1. gaseous Y(MeCp)2⁻, singlet, anion of: bis(methylcyclopentadienyl)yttrium: ωB97X-D3(BJ) shortest centre–ligand Y–C bond distance 2.654 angstrom, largest Y–C separation between centre and ligand 2.659 angstrom, MeCp-Y-MeCp angle 129 degrees